Simulation summary

1. MnNi6As [P4/mmm, #123]: r2SCAN shear modulus 87.7 GPa, E-modulus 228 GPa, Poisson's coefficient ν 0.30, density 8.92 g/cm^3, B 191 GPa, elastic anisotropy (universal index) 0.51
2. RbBiTeSe [R3m, #160]: r2SCAN+rVV10 shifted to the HSE06 gap RI (long-wavelength limit) 3.14, electronic part of the relative permittivity (ε_el) 9.86, refractive index n (λ = 589 nm) 4.13, optical anisotropy Δn in the long-wavelength limit 0.341, optical birefringence at 589 nm 0.981, direct absorption edge (α = 1 μm⁻¹) 1.99 eV
3. TiTa3Ru4 [Pmmm]: r2SCAN E_form -0.46 eV atom⁻¹
4. PaGeS4 [I41/amd, #141]: r2SCAN E_form -1.10 eV atom⁻¹